| Compound | Space group | Method | E<sub>f</sub> [eV per atom] | experiment |
|---|---|---|---|---|
| Hg8 O24 Ti7 Zr1 | R3, rhombohedral | r2SCANh | -2.11 | - |
| LuB | P6/mmm | r2SCAN+rVV10 | -0.49 | - |
| Mg1 Mo1 Os2 | Fm-3m, cubic | r2SCAN+rVV10 | 0.07 | - |
| Ni1 O4 Pd3 | Pmmm, orthorhombic | r2SCAN+U | -0.73 | - |
| Co12 In1 Mn1 Sn6 Zn1 Zr7 | R3m, rhombohedral | r2SCAN | -0.31 | - |
| As4 Ca1 Co4 Gd1 | P4/mmm, tetragonal | r2SCAN | -0.66 | - |
| Mg2Si3O8 | C2/m | r2SCAN | -2.93 | - |
| Ca2In2Te3 | R-3m | r2SCAN | -1.20 | - |
| Al1 Sc3 Te6 | R3, rhombohedral | r2SCAN | -1.14 | - |
| Ge1 Nb2 | I4/mmm, tetragonal | PBEsol | -0.41 | - |
| gallium(II) sulfide | Pnma, orthorhombic | r2SCAN | -0.75 | GaS (P63/mmc): formation enthalpy -194.1 kJ/mol (298 K) |
| Ba2 K1 Nb2 O12 Rb1 Ti2 | Pm, monoclinic | r2SCAN | -3.07 | - |
| CaIr5 | P6/mmm | r2SCAN | -0.06 | - |
| BBi | P63mc | r2SCAN+rVV10 | 0.77 | - |
| Bi2 Pt1 Sr4 | I-42d, tetragonal | r2SCAN+rVV10 | -0.97 | - |
| Ge4 Te5 Zn1 | P3m1, trigonal | r2SCAN+rVV10 | -0.12 | - |
| Al1 Si1 Te1 | R-3m, rhombohedral | optB86b-vdW | -0.24 | - |
| Hf3 N4 Ta1 | Pm-3m, cubic | r2SCAN | -1.65 | - |
| Ba1 Po3 Zr1 | Pnma, orthorhombic | r2SCAN+rVV10 | -1.17 | - |
| B3 aluminum phosphide | - | HSE06+D3 | -0.68 | formation enthalpy -166.5 kJ/mol (single crystal, 298 K) |
| RuIr2 | P63/mmc | r2SCAN+rVV10 | -0.02 | - |
| Ba13 Ge1 O14 | P2<sub>1</sub>/m, monoclinic | r2SCAN | -2.66 | - |
| Co1 Cu1 | P-3m1, trigonal | r2SCAN | 0.05 | - |
| beta-cadmium tellurite | - | r2SCAN | -1.24 | CdTeO3 (amorphous): formation enthalpy -1.28 eV/atom |
| Mn3 Rb2 S4 | Ibam, orthorhombic | r2SCAN+rVV10 | -1.31 | - |
| Mo3 Nb2 Ta1 | P-3m1, trigonal | r2SCAN | -0.15 | - |
| Ba4 Ca1 Nb2 O12 Ti1 | Fd-3m, cubic | r2SCAN | -3.28 | - |
| Fe1 H3 Mn7 O17 | P1, triclinic | r2SCAN+U | -1.69 | - |
| Be1 Cu2 Ge1 Te4 | I-4, tetragonal | HSE06+D3 | -0.21 | - |
| LaBiHf2O7 | Cc | r2SCAN | -3.25 | - |
| WOsB4 | P-6m2 | r2SCAN | -0.30 | - |
| Ac1 O4 Ta1 | Pnma, orthorhombic | r2SCAN | -3.53 | - |